Al3Te3I (Pnma); HSE06 hybrid DFT; calculated Eg^dir 2.54 eV; calculated Eg^SOC 2.50 eV; calculated Eg^dir (with SOC) 2.50 eV
La5YN6 (C2/m); r2SCAN meta-GGA; C44 74.2 GPa; C55 74.9 GPa; C66 73.5 GPa; C15 2.6 GPa; C25 -3.7 GPa; C35 -0.3 GPa